| crystal | symmetry | theory | result |
|---|---|---|---|
| intermetallic Sc2TiIr3 | #123 | DFT (r2SCAN) | field gradient Vzz (Sc) -1.54 ×10²¹ V/m²; field gradient's asymmetry (Sc) 0.00; quadrupole coupling size (Sc) 8.17 MHz; highest NQR line (Sc) 1.75 MHz |
| intermetallic La2Pt3AgZn4 | #115 | DFT (r2SCAN) | states at the Fermi level per eV per atom of its element (La 5d) 0.93; states at the Fermi level per eV per atom of its element (La 4f) 0.12; states at the Fermi level per eV per atom of its element (Pt 5d) 0.24; states at the Fermi level per eV per atom of its element (Ag 4d) 0.075; states at the Fermi level per eV per atom of its element (Zn 3d) 0.010 |